DFT results

1. NiSeO3 in Pnma: r²SCAN+U+rVV10 shear modulus 68.6 GPa, Young's modulus 173 GPa
2. chalcopyrite MgGeAs2: derived from DFT (r²SCAN) band gap of the r2SCAN run from which G0W0 starts 1.21 eV
3. CaMgF4 in C2/c: DFT (r2SCAN) density 3.18 g/cm³, energy above competing phases 36 meV/atom, cohesive energy 5.22 eV/atom
4. BaTeO3 in P21/m: r²SCAN+rVV10 bulk modulus 53 GPa
5. VCrC in P21212: DFT (PBEsol) density 6.36 g/cm³, energy above competing phases 50 meV/atom, states at Fermi level 0.62 per eV per atom
6. Pd3Si in Pm-3m: DFT (r2SCAN) shear modulus 67 GPa, Young's modulus 180 GPa
7. HgMoO4 in C2/c: DFT (r2SCAN) bulk modulus 72 GPa
8. TiSn2O4(110) surface in P42/mbc: r²SCAN+rVV10 surface energy 0.4 J/m2